First-principles data

When TiNi$_{2}$BiO$_{6}$ (R3) is calculated with r2SCAN+U+rVV10, the ΔE$_{f}$ is -1.81 eV atom⁻¹.